- amorphous phase of InGaZnO₄ (3 K/ps quench), Ga atom (bonded to 5 O; 3.30 Å from the defect) at interstitial H (charge +1; as a hydroxyl; nearest metals Ga at 2.4 Å, Zn at 2.5 Å, In at 2.9 Å, Zn at 3.0 Å and Ga at 3.3 Å): r²SCAN (remark: such values missed their lab check; a learned potential made the glass) quadrupole coupling C_Q of ⁷¹Ga 17.2 MHz, field-gradient asymmetry η 0.73
- a-In-Ga-O (cation ratio In:Ga = 1:5), Ga atom (with a share of the trapped electrons; neighbours O at 1.86, 1.90 and 1.99 Å; nearest metal Ga at 2.41 Å; 3.02 Å from the defect) at interstitial H (charge -1; as a hydroxyl; nearest metals Ga at 2.6 Å, Ga at 2.7 Å, Ga at 2.8 Å, Ga at 2.9 Å and Ga at 3.0 Å): r²SCAN (remark: such values missed their lab check; a learned potential made the glass; metals trap two of the electrons, and in HSE06 such forms are almost never as stable as charge +1; includes a lasting rearrangement of the glass) quadrupole coupling C_Q of ⁷¹Ga -25.8 MHz, field-gradient asymmetry η 0.81
- a-In–Ga–Zn–O with cation ratio In:Ga:Zn = 2:1:3, Ga atom (bonded to 4 O; 2.60 Å from the defect) at an O vacancy holding two H (charge +2; as one H on metal and a hydroxyl; the missing O was bonded to 1 Ga and 3 Zn; nearest metals Zn at 1.9 Å, Zn at 2.0 Å, Zn at 2.3 Å, Ga at 3.1 Å and Zn at 3.4 Å): HSE06 on r2SCAN geometries (remark: such values missed their lab check; a learned potential made the glass) quadrupole coupling C_Q of ⁷¹Ga -11.7 MHz
- a-In-Ga-O (cation ratio In:Ga = 1:2), Ga atom (bonded to 5 O; 3.60 Å from the defect) at an O vacancy (charge +2; the missing O was bonded to 2 In and 1 Ga; nearest metals In at 1.6 Å, Ga at 2.6 Å, In at 2.6 Å, Ga at 3.1 Å and Ga at 3.6 Å): r²SCAN (remark: such values missed their lab check; a learned potential made the glass; includes a lasting rearrangement of the glass) quadrupole coupling C_Q of ⁷¹Ga -11.6 MHz, field-gradient asymmetry η 0.54
- amorphous Ga-Zn oxide (Ga:Zn = 1:2), Ga atom (bonded to 4 O; 2.95 Å from the defect) at an O vacancy (charge +2; the missing O was bonded to 1 Ga and 3 Zn; nearest metals Zn at 2.3 Å, Zn at 2.4 Å, Zn at 2.7 Å, Ga at 3.0 Å and Ga at 3.5 Å): HSE06 on r2SCAN geometries (remark: such values missed their lab check; a learned potential made the glass) quadrupole coupling C_Q of ⁷¹Ga 40.7 MHz
- a-Ga-Zn-O (cation ratio Ga:Zn = 5:1), Ga atom (bonded to 4 O; to 5 O without the defect; 1.65 Å from the defect) at an O vacancy (charge 0; the missing O was bonded to 3 Ga; nearest metals Ga at 1.6 Å, Ga at 1.7 Å, Ga at 2.1 Å, Zn at 2.8 Å and Ga at 3.0 Å): HSE06 on r2SCAN geometries (remark: such values missed their lab check; a learned potential made the glass) quadrupole coupling C_Q of ⁷¹Ga 23.4 MHz
- a-In–Ga–Zn–O with cation ratio In:Ga:Zn = 2:3:1, Ga atom (bonded to 5 O; 3.94 Å from the defect) at an O vacancy (charge 0; the missing O was bonded to 1 In, 1 Ga and 1 Zn; nearest metals In at 1.8 Å, Ga at 2.0 Å, Zn at 2.2 Å, In at 3.3 Å and In at 3.5 Å): HSE06 on r2SCAN geometries (remark: such values missed their lab check; a learned potential made the glass; includes a lasting rearrangement of the glass) quadrupole coupling C_Q of ⁷¹Ga -22.9 MHz
- Ga₂O₃ with an amorphous structure, Ga atom (bonded to 4 O; 2.29 Å from the defect) at interstitial H (charge +1; as a hydroxyl; nearest metals Ga at 2.3 Å, Ga at 2.4 Å, Ga at 2.4 Å, Ga at 2.5 Å and Ga at 2.9 Å): HSE06 on r2SCAN geometries (remark: such values missed their lab check; a learned potential made the glass) quadrupole coupling C_Q of ⁷¹Ga -13.2 MHz
- amorphous In-Ga oxide (In:Ga = 2:1), Ga atom (bonded to 4 O; to 5 O without the defect; 2.08 Å from the defect) at an O vacancy (charge +2; the missing O was bonded to 2 In and 1 Ga; nearest metals Ga at 2.1 Å, In at 2.3 Å, In at 2.4 Å, In at 3.4 Å and In at 3.6 Å): HSE06 on r2SCAN geometries (remark: such values missed their lab check; a learned potential made the glass) quadrupole coupling C_Q of ⁷¹Ga 14.9 MHz
- a-Ga-Zn-O (cation ratio Ga:Zn = 2:1), Ga atom (bonded to 4 O; to 5 O without the defect; 3.43 Å from the defect) at interstitial H (charge +1; as a hydroxyl; nearest metals Ga at 2.5 Å, Ga at 2.6 Å, Ga at 2.7 Å, Zn at 2.9 Å and Ga at 2.9 Å): LAK on r2SCAN geometries (remark: such values missed their lab check; a learned potential made the glass; includes a lasting rearrangement of the glass) quadrupole coupling C_Q of ⁷¹Ga 10.3 MHz
- amorphous In-Ga-Zn oxide (In:Ga:Zn = 1:3:6), Ga atom (with a share of the trapped electrons; neighbours O at 1.88, 1.88 and 1.95 Å; nearest metal Ga at 2.43 Å; 2.11 Å from the defect) at an O vacancy holding one H (charge -1; as H on metal; the missing O was bonded to 1 Ga and 3 Zn; nearest metals Zn at 1.9 Å, Zn at 2.0 Å, Ga at 2.1 Å, Zn at 2.7 Å and Ga at 2.8 Å): r²SCAN (remark: such values missed their lab check; a learned potential made the glass; metals trap two of the electrons, and in HSE06 such forms are almost never as stable as charge +1; the sign means little, as η is near 1) quadrupole coupling C_Q of ⁷¹Ga 30.0 MHz, field-gradient asymmetry η 0.96
- a-In–Ga–Zn–O with cation ratio In:Ga:Zn = 5:1:3, Ga atom (bonded to 5 O at 1.82 to 2.19 Å), defect-free quenched configuration #6: r2SCAN with semicore states (remark: such values missed their lab check; a learned potential made the glass) quadrupole coupling C_Q of ⁷¹Ga 11.7 MHz